bixbyite In2O3 (Ia-3), Se on O's site, net spin 0 μB at charge +2 and 1 μB at charge +1
functional: HSE06 + one-dimensional multiphonon theory
remark: one charge is never the lowest (negative U); from an extrapolated curve; other routes probably dominate; such values missed their lab check badly, and real capture can be far faster
direct non-radiative multiphonon capture cross-section for electrons at room temperature, defect initially in charge state +2: 4e-19 cm²
direct non-radiative multiphonon capture cross-section for electrons at 150 K, defect initially in charge state +2: 9.5e-21 cm²
direct non-radiative multiphonon capture cross-section for electrons at 450 K, defect initially in charge state +2: 1.8e-18 cm²
Cn (300 K, direct multiphonon capture, defect charge q = +2 before capture): 1e-11 cm³/s
local Arrhenius activation energy of the electron-capture cross-section σn at about 300 K, trap charge +2 before capture: 0.12 eV

Si, tellurium–antimony defect pair (Te_Si–Sb_Si), spin magnetic moments of 0 and 1 μB in charge states +3 and +2, respectively
functional: HSE06 + one-dimensional multiphonon theory
remark: the pair isn't bound at some charges; depends on where the coupling is taken; such values missed their lab check badly, and real capture can be far faster
hole capture cross section by direct multiphonon emission at room temperature for the defect in charge state +2: 2e-20 cm²
hole capture cross section by direct multiphonon emission at 150 K for the defect in charge state +2: 2e-21 cm²
hole capture cross section by direct multiphonon emission at 450 K for the defect in charge state +2: 4.8e-20 cm²
direct multiphonon rate coefficient for hole capture at room temperature into the defect with initial charge q = +2: 3.1e-13 cm³/s
Ea of the hole-capture cross-section σp(T) around 300 K (initial charge state q = +2): 0.07 eV